Simulation summary

| compound | symmetry | case | theory | remark | result |
|---|---|---|---|---|---|
| Ge₂Sc₂Te₅ | P3̄m1, no. 164 | - | GLLB-SC | - | mean electron effective mass 0.53 m_e |
| In₂AlGaO₆ | Cm, no. 8 | -3% isotropic strain within the (100) plane | DFT-PBEsol | - | longest distance from O to its first shell of neighbours 1.864 Å; strain normal to the (100) plane 3.315 % |
| ordered Mg₀.₅Cd₀.₅Cl₂ | - | 2D form | DFT-PBEsol | without LO-TO splitting | highest zone-center phonon frequency 330 cm-1 |
| La₂YLuO₆ | P3m1, no. 156 | uniaxial strain ε = +1% along [112̄0] | CHGNet 0.3.0 (machine-learned potential) | - | energy relative to the unstrained cell 0.082 meV/atom; uniaxial stress, positive in tension 0.082 GPa |
| CaMgAsBr | Pmm2, no. 25 | same cell size and shape as CaMgAsI | DFT-PBE | - | theoretical band gap 0.9 eV |
| FeNiB | Fmmm, no. 69 | +3% [001] uniaxial strain, lateral dimensions fixed | DFT-PBEsol | - | net magnetic moment 0.6 μB/atom |
| BaCaZr₂O₆ | Imm2, no. 44 | uniaxial strain ε = -2.25% along [100] | DFT-PBE | - | lattice constant a 5.784 Å; lattice constant b 8.273 Å; lattice constant c 5.908 Å; density 5.354 g/cm³; mean distance to the nearest neighbour 2.183 Å; shortest distance from O to its first shell of neighbours 2.080 Å |
| HfNb₂TiO₈ | Cmm2, no. 35 | +1.5% isotropic strain within the (010) plane | LAK | - | largest spin moment on one atom 0.656 μB |
| W4S3Se5 | Pm | +2.4% shear strain between [010] and [001] | PBE+D3(BJ) | - | hole mass (harmonic mean over directions) 0.747 m_e; energy relative to the unstrained cell 0.779 meV/atom; shear stress 0.540 GPa |
| ordered Sn₀.₂₅Ge₀.₁₂₅Si₀.₆₂₅ | Cmm2, no. 35 | - | rSCAN | - | theoretical band gap 0.4 eV |
| Ba₄AlFeNb₂O₁₂ | Amm2, no. 38 | uniaxial strain ε = +4.5% along [010] | CHGNet 0.3.0 (machine-learned potential) | - | energy relative to the unstrained cell 14.16 meV/atom; uniaxial stress, positive in tension 7.351 GPa |
| TiTa2 | Fd-3m | on the lattice of HfTa2 | MACE-MPA-0 (machine-learned potential) | without LO-TO splitting | highest zone-center phonon frequency 171 cm-1 |
| CuBiOTe | P4/nmm, no. 129 | -0.5% isotropic strain within the (001) plane | MS2 | - | energy relative to the unstrained cell 0.578 meV/atom; mean in-plane stress, positive in tension -0.732 GPa |
| KTlCl2 | P-3m1 | - | DFT-PBE | - | hole mass (harmonic mean over directions) 1.347 m_e; shear modulus (Hill average) 7.58 GPa; Young's modulus (Hill average) 19.92 GPa; elastic constant C11 24.48 GPa; elastic constant C12 13.55 GPa |
| CdSnO₃ | R32, no. 155 | +3% isotropic strain within the (112̄0) plane | DFT-PBE | doubtful: the gap is so narrow that the bands may be inverted | mean electron effective mass 0.13 m_e |
| CsBi | P2₁/c, no. 14 | applied [001]–[010] shear of +4.5% | DFT-r2SCAN | doubtful: the cell may not be fully relaxed | hole mass (harmonic mean over directions) 0.615 m_e |